galenobismutite (PbBi2S4) by DFT-r2SCAN → elastic constant C44 31.4 GPa, elastic constant C66 12.1 GPa
dimorphite (tetraarsenic trisulfide) by DFT-r2SCAN → elastic constant C44 4.7 GPa
sodium trifluoromanganate (Pnma, No. 62) by DFT-r2SCAN → elastic constant C44 22.1 GPa, elastic constant C66 28.2 GPa
Co3O4 (Fd-3m) by DFT-r2SCAN → elastic constant C44 112 GPa, elastic constant C66 112 GPa
rhombohedral elemental antimony by DFT-r2SCAN → elastic constant C44 30.0 GPa, elastic constant C66 35.7 GPa; vs measured: C44 = 39.6 GPa (trigonal, single crystal, 298 K), C66 = 34.2 GPa (single crystal, 298 K)
zirconium silicon sulfide (P4/nmm, No. 129) by DFT-r2SCAN → elastic constant C44 90.8 GPa, elastic constant C66 129 GPa
potassium lead chloride (P21/c, No. 14) by DFT-r2SCAN (remark: it relaxed far from the starting structure) → elastic constant C44 12.7 GPa, elastic constant C66 15.2 GPa
Co3Al2Si3O12 garnet by DFT-r2SCAN → elastic constant C44 92.1 GPa, elastic constant C66 92.1 GPa
tetragonal zircon bismuth orthovanadate (I41/amd, No. 141) by DFT-r2SCAN → elastic constant C44 38.5 GPa, elastic constant C66 10.2 GPa
Ca3Al2Si3O12 (Ia-3d, No. 230) by DFT-r2SCAN → elastic constant C44 105 GPa, elastic constant C66 105 GPa; vs measured: C44 = 102.9 GPa (grossular garnet, single crystal, 300 K)
NaCrSi2O6 (C2/c) by DFT-r2SCAN → elastic constant C44 75.4 GPa, elastic constant C66 102 GPa
monoclinic ZrO2 (P21/c) by DFT-r2SCAN → elastic constant C44 86.4 GPa, elastic constant C66 130 GPa